First-principles data

Crystal	Space group	Functional	Volume [Å³/atom]
LiZrIrNi intermetallic	F$\bar{4}$3m	rSCAN	14.7